First-principles data

| formula | functional | remark | thermochemical threshold energy at 0 K [eV] |
|---|---|---|---|
| gas-phase ion-pair formation e⁻ + AsMe3 → AsMe2⁺ + CH3⁻ + e⁻ | CCSD(T)//ωB97X-D3(BJ) | not checked against measurements | 10.55 |
| gas-phase dissociative electron attachment e⁻ + Y(EtCp)3 → Y(EtCp)2⁻ + EtCp | PBE0-D3(BJ)//ωB97X-D3(BJ) | not checked against measurements | 3.54 |